DFT results

- rhombohedral germanium telluride, ε_[11-20] = +1%, uniaxial: DFT (PBEsol) energy difference ΔE with respect to the unstrained lattice 0.595 meV/atom, axial stress under uniaxial loading (tensile positive) 0.763 GPa
- hexagonal ordered W0.5Mo0.5STe (#187), ε_[0001] = -0.5%, uniaxial: PET-OMAD-S+D3(BJ) (machine-learned potential) energy difference ΔE with respect to the unstrained lattice 0.148 meV/atom, axial stress under uniaxial loading (tensile positive) -0.527 GPa
- tetragonal RuRh2CoAl4 (#99), (001) in-plane biaxial strain of -1.5%: MACE-MPA-0 (machine-learned potential) energy difference ΔE with respect to the unstrained lattice 7.013 meV/atom, mean in-plane normal stress in the tension-positive convention -5.745 GPa
- orthorhombic ordered WS1.5Te0.5 (#44), (010)-plane biaxial strain: +1.6%, cell clamped out of plane: MACE-MPA-0+D3(BJ) (machine-learned potential) energy difference ΔE with respect to the unstrained lattice 7.246 meV/atom, mean in-plane normal stress in the tension-positive convention 3.565 GPa
- InGa5P3As3 (Pm), -4.5% uniaxial strain along [100], other dimensions held: MACE-MPA-0 (machine-learned potential) energy difference ΔE with respect to the unstrained lattice 19.69 meV/atom, axial stress under uniaxial loading (tensile positive) -6.207 GPa
- monoclinic MnFe4Co3 (#6), -1.5% axial strain along [001] at fixed cross-section: PET-OMat-S (machine-learned potential) energy difference ΔE with respect to the unstrained lattice 2.592 meV/atom, axial stress under uniaxial loading (tensile positive) -4.963 GPa
- Bi2Se (P-3m1), +2% biaxial strain in the (10-10) plane: GFN1-xTB (tight binding) (remark: doubtful: the cells may differ in a second way, such as a distortion that only some of them made, so their differences needn't come from the stated change) energy difference ΔE with respect to the unstrained lattice -17.41 meV/atom, mean in-plane normal stress in the tension-positive convention 1.396 GPa
- orthorhombic ordered Hf0.5Ti0.5Ge (#65), (100)-plane biaxial strain: +2.25%, cell clamped out of plane: DFT (PBEsol) (remark: doubtful) energy difference ΔE with respect to the unstrained lattice 13.01 meV/atom
- rhombohedral lithium gallium selenide (LiGaSe2) (#160), +3.6% [1-100]/[0001] shear strain: PET-OMAD-S (machine-learned potential) energy difference ΔE with respect to the unstrained lattice 0.944 meV/atom, shear stress 0.334 GPa
- Ge8SSe7 (Pm), +1.2% shear strain between [010] and [100]: rev-vdW-DF2 energy difference ΔE with respect to the unstrained lattice 0.433 meV/atom, shear stress 0.499 GPa
- Fe4RhCo3 (P4/mmm), -2.4% biaxial strain in the (001) plane: MACE-MPA-0 (machine-learned potential) energy difference ΔE with respect to the unstrained lattice 10.19 meV/atom, mean in-plane normal stress in the tension-positive convention -5.082 GPa
- tetragonal In2WO6 (#136), (001) in-plane biaxial strain of -1%: PET-MAD-S 1.6 (machine-learned potential) energy difference ΔE with respect to the unstrained lattice 2.405 meV/atom, mean in-plane normal stress in the tension-positive convention -3.189 GPa